non-crystalline Ca0.7Mg0.2Cu0.1 | r2SCAN (remark: a learned potential made the glass) | density 1.842 g/cm^3 | average coordination number Z 12.1 | mean bond distance 3.664 Å | ΔE_f 0.0212 eV per atom
amorphous Si50B26P24 oxide | r²SCAN+rVV10 (remark: a learned potential made the glass) | density 2.277 g/cm^3 | E 56.1 GPa | average coordination number of the cations 3.82 | mean bond distance 1.546 Å | ΔE_f -2.67 eV per atom
glassy Zr0.5Pb0.25Ti0.25O1.75 | r²SCAN with HSE06's shift (remark: a learned potential made the glass) | calculated Tauc band gap 4.01 eV | refractive index n at λ = 633 nm 2.271
glassy Ge0.5Sb0.2Te0.3 | r²SCAN+rVV10 (remark: a learned potential made the glass) | density 5.566 g/cm^3 | E 36.6 GPa | average coordination number Z 3.27 | mean bond distance 2.653 Å | ΔE_f 0.109 eV per atom
glassy HfOxNy (N/(N+O) = 0.34) | r2SCAN (remark: a learned potential made the glass) | dielectric constant κ (static) 24.6
glassy Si0.46Y0.25Al0.23B0.06OxNy (N/(N+O) = 0.3) | r2SCAN (remark: a learned potential made the glass) | dielectric constant κ (static) 10.2
amorphous Ge23In10Te67 | r²SCAN+rVV10 (remark: a learned potential made the glass) | density 5.538 g/cm^3 | E 23.8 GPa | average coordination number Z 2.84 | mean bond distance 2.757 Å | ΔE_f -0.0307 eV per atom
glassy Ga13Ge25Se62 | r²SCAN+rVV10 (remark: a learned potential made the glass) | density 4.482 g/cm^3 | E 24.5 GPa | average coordination number Z 2.87 | mean bond distance 2.406 Å | ΔE_f -0.325 eV per atom
glassy B0.42Si0.3N0.21H0.07 (2.657 g/cm3) | r²SCAN+rVV10 (remark: a learned potential made the glass) | E 225 GPa | average coordination number Z 4.38 | mean bond distance 1.853 Å | ΔE_f -0.168 eV per atom | p 4.3 GPa
glassy Si0.72Al0.22Zr0.06O1.89 | r2SCAN (remark: a learned potential made the glass) | dielectric constant κ (static) 5.23
glassy Zr0.5La0.3Hf0.2O1.85 | r2SCAN (remark: a learned potential made the glass) | dielectric constant κ (static) 24.4
glassy Ta0.8Ba0.2O2.2 | r²SCAN with HSE06's shift (remark: a learned potential made the glass) | calculated Tauc band gap 4.81 eV | refractive index n at λ = 633 nm 2.002
amorphous Mo73B27 | r2SCAN (remark: a learned potential made the glass) | density 9.089 g/cm^3 | average coordination number Z 12.0 | mean bond distance 2.687 Å | ΔE_f 0.0296 eV per atom
glassy Pb0.5Ba0.2Te0.3O1.3 | r2SCAN (remark: a learned potential made the glass) | dielectric constant κ (static) 15.1
amorphous Mg45Ca36Zr19 | r2SCAN (remark: a learned potential made the glass) | density 2.379 g/cm^3 | average coordination number Z 12.3 | mean bond distance 3.469 Å | ΔE_f 0.0846 eV per atom
amorphous Zn63W20Ga17 oxide | r²SCAN+rVV10 (remark: a learned potential made the glass) | density 5.848 g/cm^3 | E 75.0 GPa | average coordination number of the cations 4.51 | mean bond distance 1.935 Å | ΔE_f -1.86 eV per atom